compound & space group & theory & result \\
\hline
IrRh4 & I4/m, No. 87 & SevenNet-0 (machine-learned potential) & elastic modulus C44 91.99 GPa; ν_H 0.385; longitudinal wave velocity of the polycrystalline aggregate 4.924 km s⁻¹; speed of sound (shear waves, polycrystal) 2.126 km s⁻¹; Debye temperature from elastic constants 294.7 K \\
MnNiCl6 & P-31m, No. 162 & r2SCAN+rVV10 & calculated VBM–CBM gap 0.90 eV \\
LaPd3B & Pm-3m, No. 221 & r2SCAN meta-GGA & mean density of states in a window of roughly ±0.2 eV centred on E_F 0.794 states/eV per atom \\
Ga3NAs2 & P3m1, No. 156 & r2SCAN meta-GGA & calculated density 5.480 g/cm^3; average nearest-neighbor distance 2.206 Å; a-axis length 3.758 Å; c-axis lattice parameter 18.48 Å; average of the 4 shortest interatomic distances from the As site 2.387 Å \\